DFT results

## bare Cu(111) following hydrogen adsorption, 27.3 × 10¹⁴ cm⁻² H added, removal of one surface atom as CuH(g), simulation cell with a 0.66 nm² cross-section parallel to the surface
rev-vdW-DF2//r²SCAN+rVV10 results
remark: not checked against measurements; a rebuilt layer, which a real surface needn't reach; an upper bound
E$_{removal}$ (easiest site found, any ligands from the surface): 3.08 eV